According to r2SCAN+rVV10, P42/nmc tetragonal ZrO2, Be on 3.12% of cation sites, compensating O vacancies on 1.56% of O sites (polar-phase (111) in-plane lattice, ε∥ = 0%, this phase in its lowest-energy epitaxial orientation, single quasirandom Zr31BeO63 supercell) has an effective number of nearest neighbors of Be of 3.9, a mean bond length around Be of 1.671 Å, an effective number of nearest neighbors of Zr of 6.6, a mean bond length around Zr of 2.147 Å, an effective number of nearest neighbors of O of 3.2 and a mean bond length around O of 2.122 Å.
At the r2SCAN+rVV10 level, NaCl-type MgO with 1 Be substituted for Mg per 16 formula units (+2% biaxially strained (001) film, Cm structure) (remark: not checked against measurements) shows an effective number of neighbours coordinating beryllium of 3, a maximum displacement d_max of Be from its ideal site of 0.65 Å and a maximum displacement d_max of O from its ideal site of 0.16 Å.
At the r2SCAN+rVV10 level, NaCl-type MgO with 1 Be substituted for Mg per 16 formula units (coherent (111) epilayer on NbN substrate, SG Cm) (remark: not checked against measurements) shows an effective number of neighbours coordinating beryllium of 3, a maximum displacement d_max of Be from its ideal site of 0.85 Å and a maximum displacement d_max of O from its ideal site of 0.20 Å.
According to r2SCAN+rVV10, vacancy-compensated Be-doped Pca2₁ HfO2, Be on 3.12% of cation sites and vacancies on 1.56% of O sites ((001) film, in-plane biaxial strain +2%, a single quasi-random Hf31BeO63 configuration) has an effective number of nearest neighbors of Be of 3.0, a mean bond length around Be of 1.567 Å, an effective number of nearest neighbors of Hf of 6.5, a mean bond length around Hf of 2.137 Å, an effective number of nearest neighbors of O of 3.2 and a mean bond length around O of 2.111 Å.
At the r2SCAN+rVV10 level, wurtzite BeO doped with 25% Mg on the cation sites (σ = 0, single SQS configuration, Be36Mg12O48) shows an effective number of nearest neighbors of Be of 3.9, a mean bond length around Be of 1.665 Å, an effective number of nearest neighbors of Mg of 4.1, a mean bond length around Mg of 1.916 Å, an effective number of nearest neighbors of O of 3.6 and a mean bond length around O of 1.693 Å.
According to r2SCAN+rVV10, a rocksalt-structured MgO/BeO superlattice with (001) interfaces (space group P21, fully relaxed cell, 5/1 cation-plane repeat) (remark: not checked against measurements; functionals give different space groups) has an effective number of neighbours coordinating beryllium of 2.9, a maximum displacement d_max of Be from its ideal site of 0.62 Å and a maximum displacement d_max of O from its ideal site of 0.31 Å.
According to r2SCAN+rVV10, antipolar orthorhombic (Pbca) Hf0.5Zr0.5O2 with Be on 3.12% of the cation sites and compensating vacancies on 1.56% of the O sites (stress-free, one quasi-random Zr16Hf15BeO63 cell) has an effective number of nearest neighbors of Be of 3.0, a mean bond length around Be of 1.573 Å, an effective number of nearest neighbors of Hf of 6.7, a mean bond length around Hf of 2.128 Å, an effective number of nearest neighbors of Zr of 6.7 and a mean bond length around Zr of 2.147 Å.
At the r2SCAN+rVV10 level, ZrO2:Be (6.25 cat%) in the monoclinic P21/c phase with compensating V_O on 3.12% of sites (σ = 0, single SQS configuration, Zr30Be2O62) shows an effective number of nearest neighbors of Be of 3.0, a mean bond length around Be of 1.559 Å, an effective number of nearest neighbors of Zr of 6.6, a mean bond length around Zr of 2.134 Å, an effective number of nearest neighbors of O of 3.1 and a mean bond length around O of 2.081 Å.
According to r2SCAN+rVV10, rutile TiO2 codoped with 1 Be_Ti and 2 F_O per 8 f.u. (stress-free Cm structure, most stable atomic arrangement found) (remark: not checked against measurements) has an effective number of neighbours coordinating beryllium of 3, a maximum displacement d_max of Be from its ideal site of 0.95 Å, a maximum displacement d_max of O from its ideal site of 0.08 Å and a maximum displacement d_max of F from its ideal site of 0.14 Å.
At the r2SCAN+rVV10 level, ZrO2:Be (3.12 cat%) in the monoclinic P21/c phase with compensating V_O on 1.56% of sites (σ = 0, single SQS configuration, Zr31BeO63) shows an effective number of nearest neighbors of Be of 3.0, a mean bond length around Be of 1.572 Å, an effective number of nearest neighbors of Zr of 6.6, a mean bond length around Zr of 2.138 Å, an effective number of nearest neighbors of O of 3.3 and a mean bond length around O of 2.110 Å.
According to r2SCAN+rVV10, P42/nmc tetragonal HfO2, Be on 3.12% of cation sites, compensating O vacancies on 1.56% of O sites (σ = 0, single SQS configuration, Hf31BeO63) (remark: the tetragonal cell is distorted, and is tetragonal only on average) has an effective number of nearest neighbors of Be of 3.8, a mean bond length around Be of 1.661 Å, an effective number of nearest neighbors of Hf of 6.5, a mean bond length around Hf of 2.127 Å, an effective number of nearest neighbors of O of 3.2 and a mean bond length around O of 2.103 Å.
According to r2SCAN+rVV10, beryllium-doped Hf0.5Zr0.5O2, antipolar orthorhombic phase (Pbca), 6.25% of cation sites doped, 3.12% of oxygen sites vacant as compensation (σ = 0, single SQS configuration, Hf15Zr15Be2O62) has an effective number of nearest neighbors of Be of 3.0, a mean bond length around Be of 1.570 Å, an effective number of nearest neighbors of Hf of 6.8, a mean bond length around Hf of 2.130 Å, an effective number of nearest neighbors of Zr of 6.5 and a mean bond length around Zr of 2.134 Å.